Simulation summary

PbRh4O8 (R-3m) was studied in r2SCAN, where its volume equals 14.4 Å³/atom. Within PBEsol, La4Al2N3 (P-3m1) is found to have a volume of 20.8 Å³/atom. Within r²SCAN+U+rVV10, Mn(H2PO4)2 (C2/c) is found to have a volume of 9.4 Å³/atom. Sm2ZrS5 (Pnma) was studied in r2SCAN, where its volume equals 21.1 Å³/atom. La2Pd (Pnma) was studied in r2SCAN, where its volume equals 29.3 Å³/atom. Ac8Pd9Se12 (I-42d) was studied in r2SCAN, where its volume equals 24.3 Å³/atom. Rb3ScTeO6 (R-3c) was studied in r2SCAN, where its volume equals 17.5 Å³/atom. Within HSE06, Sr4HfTi2O10 (P2_1) is found to have a volume of 13.2 Å³/atom. AlGeAsO6 (Pc) was studied in r²SCAN+rVV10, where its volume equals 8.9 Å³/atom. Within r²SCAN+rVV10, Zr2Ge2SiTe (Cmcm) is found to have a volume of 20.1 Å³/atom. Within r2SCAN, Y3Ru4Al12 (P6_3/mmc) is found to have a volume of 16.7 Å³/atom. LiAl3 (P6_3/mmc) was studied in r2SCAN, where its volume equals 16.0 Å³/atom. Within r2SCAN, RhTi2Se4 (C2/m) is found to have a volume of 19.1 Å³/atom. Within r2SCAN, Ta4Ni48Ge12C (P4mm) (spin polarisation off) is found to have a volume of 11.2 Å³/atom. AgCuZnSnTe4 (I-4) was studied in r²SCAN+rVV10, where its volume equals 29.9 Å³/atom. BeTe (P6_3mc) was studied in r²SCAN+rVV10, where its volume equals 22.4 Å³/atom. Cs2C14Te3 (P1) was studied in r2SCAN, where its volume equals 21.9 Å³/atom. La10Zn6O21 (Pm) was studied in r²SCAN+U, where its volume equals 14.8 Å³/atom. CaHf(CN2)3 (R3c) was studied in HSE06, where its volume equals 15.3 Å³/atom. Lu2Te3 (C2/m) was studied in r²SCAN+D4, where its volume equals 33.1 Å³/atom. Co3NiIr2 (Pm) was studied in r2SCAN, where its volume equals 12.1 Å³/atom. Within r2SCAN, CaZr2ON2 (P4/nmm) is found to have a volume of 12.5 Å³/atom. Bi12RuO20 (I23) was studied in r2SCAN, where its volume equals 16.2 Å³/atom. YZrP2 (P4/mmm) was studied in r2SCAN, where its volume equals 20.4 Å³/atom.